CsBi(SeO4)2 [R-3] was studied in r²SCAN, where its hole effective mass in the ab plane equals 6.8 mₑ and its hole mass parallel to the c-axis equals 14 mₑ.